[hybrid DFT (HSE06)] sapphire (Al₂O₃), Fe dopant on an Al site (Fe(Al)), most stable configuration of each charge state (remark: the supercell may bias an open shell's anisotropy; not checked against measurements): lowest principal value of the defect elastic dipole, q = -1, Fermi energy at the valence-band maximum (expansion positive) = 4.7 eV, intermediate principal value of the elastic dipole tensor (positive = expansive) for charge state -1, Fermi level at the VBM = 14.0 eV, maximum principal elastic dipole, charge -1, EF − E_VBM = 0 (positive for expansion) = 15.2 eV
[DFT (r2SCAN)] polar orthorhombic HfO₂ in Pca2₁, C–H complex (C(O)–Hᵢ), most stable configuration of each charge state (remark: not checked against measurements): lowest principal value of the defect elastic dipole, q = -3, Fermi energy at the valence-band maximum (expansion positive) = 8.0 eV, intermediate principal value of the elastic dipole tensor (positive = expansive) for charge state -3, Fermi level at the VBM = 17.9 eV, maximum principal elastic dipole, charge -3, EF − E_VBM = 0 (positive for expansion) = 25.9 eV
[DFT (r2SCAN)] Si, As–N complex (As(Si)–Nᵢ), most stable configuration of each charge state (remark: the pair may not be bound): lowest principal value of the defect elastic dipole, q = +2, Fermi energy at the valence-band maximum (expansion positive) = -7.3 eV, intermediate principal value of the elastic dipole tensor (positive = expansive) for charge state +2, Fermi level at the VBM = 7.4 eV, maximum principal elastic dipole, charge +2, EF − E_VBM = 0 (positive for expansion) = 15.3 eV
[DFT (r2SCAN)] m-ZrO₂, W dopant on a Zr site (W(Zr)), most stable configuration of each charge state (remark: not checked against measurements): lowest principal value of the defect elastic dipole, q = +2, Fermi energy at the valence-band maximum (expansion positive) = -12.8 eV, intermediate principal value of the elastic dipole tensor (positive = expansive) for charge state +2, Fermi level at the VBM = -5.6 eV, maximum principal elastic dipole, charge +2, EF − E_VBM = 0 (positive for expansion) = -2.4 eV
[DFT (r2SCAN)] 4H-SiC, P–H complex (P(C)–Hᵢ), most stable configuration of each charge state (remark: not checked against measurements): algebraically smallest eigenvalue of Pij, the elastic dipole tensor, in the 0 charge state (positive if the crystal expands) = 19.4 eV, intermediate principal elastic dipole component, charge 0 (sign convention: positive = expansive) = 19.8 eV, largest principal value of the elastic dipole tensor in charge state 0 (positive for lattice expansion) = 22.0 eV
[hybrid DFT (HSE06)] InGaZnO4 in P2/m, Al on Ga's site next to interstitial O, with its cations ordered, in its lowest form at each charge (remark: not checked against measurements): lowest principal value of the defect elastic dipole, q = +2, Fermi energy at the valence-band maximum (expansion positive) = 2.4 eV, intermediate principal value of the elastic dipole tensor (positive = expansive) for charge state +2, Fermi level at the VBM = 14.5 eV, maximum principal elastic dipole, charge +2, EF − E_VBM = 0 (positive for expansion) = 20.1 eV
[DD-r2SCAN] β-Ga2O3 in C2/m, Pd on Ga's site, in its lowest form at each charge (remark: the supercell may bias an open shell's anisotropy; not checked against measurements): algebraically smallest eigenvalue of Pij, the elastic dipole tensor, in the 0 charge state (positive if the crystal expands) = 3.3 eV, intermediate principal elastic dipole component, charge 0 (sign convention: positive = expansive) = 4.4 eV, largest principal value of the elastic dipole tensor in charge state 0 (positive for lattice expansion) = 9.6 eV
[hybrid DFT (HSE06)] GaN, Ga vacancy defect (Vac(Ga)), most stable configuration of each charge state (remark: the spin is unsure; not checked against measurements): algebraically smallest eigenvalue of Pij, the elastic dipole tensor, in the 0 charge state (positive if the crystal expands) = 3.8 eV, intermediate principal elastic dipole component, charge 0 (sign convention: positive = expansive) = 3.8 eV, largest principal value of the elastic dipole tensor in charge state 0 (positive for lattice expansion) = 3.9 eV
[DD-r2SCAN] AlN, N vacancy defect (Vac(N)), most stable configuration of each charge state (remark: not checked against measurements): lowest principal value of the defect elastic dipole, q = +1, Fermi energy at the valence-band maximum (expansion positive) = -3.7 eV, intermediate principal value of the elastic dipole tensor (positive = expansive) for charge state +1, Fermi level at the VBM = -3.7 eV, maximum principal elastic dipole, charge +1, EF − E_VBM = 0 (positive for expansion) = 4.8 eV
[DFT (r2SCAN)] ordered Hf₀.₅Zr₀.₅O₂ in Pc, F dopant on an O site (F(O)), chemically ordered alloy, most stable configuration at every charge state (remark: not checked against measurements): lowest principal value of the defect elastic dipole, q = -1, Fermi energy at the valence-band maximum (expansion positive) = 0.4 eV, intermediate principal value of the elastic dipole tensor (positive = expansive) for charge state -1, Fermi level at the VBM = 5.9 eV, maximum principal elastic dipole, charge -1, EF − E_VBM = 0 (positive for expansion) = 12.7 eV
[DFT (PBEsol)] C in Fd-3m, Cu interstitial defect (Cuᵢ), lowest-energy structure on the migration pathway (remark: a rival form or path lies close; the same calculation in r2SCAN missed its lab check): algebraically smallest eigenvalue of Pij, the elastic dipole tensor, in the 0 charge state (positive if the crystal expands) = 21.8 eV, intermediate principal elastic dipole component, charge 0 (sign convention: positive = expansive) = 26.8 eV, largest principal value of the elastic dipole tensor in charge state 0 (positive for lattice expansion) = 89.5 eV
[hybrid DFT (HSE06)] beta-Si₃N₄, native N interstitial (Nᵢ), most stable configuration of each charge state (remark: not checked against measurements): lowest principal value of the defect elastic dipole, q = -1, Fermi energy at the valence-band maximum (expansion positive) = 0.9 eV, intermediate principal value of the elastic dipole tensor (positive = expansive) for charge state -1, Fermi level at the VBM = 13.0 eV, maximum principal elastic dipole, charge -1, EF − E_VBM = 0 (positive for expansion) = 22.2 eV
[DD-r2SCAN] HfSiO4 in I41/amd, vacancy of O next to interstitial H, in its lowest form at each charge (remark: not checked against measurements): lowest principal value of the defect elastic dipole, q = -1, Fermi energy at the valence-band maximum (expansion positive) = -9.4 eV, intermediate principal value of the elastic dipole tensor (positive = expansive) for charge state -1, Fermi level at the VBM = -1.2 eV, maximum principal elastic dipole, charge -1, EF − E_VBM = 0 (positive for expansion) = 6.0 eV